Simulation summary

When the (001) surface of TiNbN2 (I41/amd) (4.3 Å film) is calculated with GGA-PBE, the computed E_gap is 0.0 eV.
We ran GGA-PBE on tetragonal SiS2 (I-42d) and found that its computed E_gap is 3.2 eV.
We ran SCAN on monoclinic In2GaAs2Sc3N8 (Pm) and found that its computed E_gap is 0.4 eV.
We ran WC on a (11-20)-oriented slab of Ga2NAs (film thickness ~7 Å, plane indexed on the ordered lattice, Sb replacing the outermost As atoms) and found that its computed E_gap is 0.6 eV.
We ran HSE06@PBE on monoclinic HfZrS2Se2 (Cm) and found that its computed E_gap is 1.3 eV.
We ran r²SCAN0 on the wurtzite indium(III) nitride(11-20) surface (P63mc) (9.0 Å thin film) and found that its computed E_gap is 2.0 eV. Experiment gives bulk InN (wurtzite, P63mc) a band gap of 0.69 eV (0 K).
We ran HSE on tetragonal NaPb2LaTi4O12 (P-42m) and found that its computed E_gap is 2.9 eV.
When the (10-11) surface of GeP3 (R-3m) (15.4 Å film) is calculated with GGA-PBE, the computed E_gap is 0.0 eV.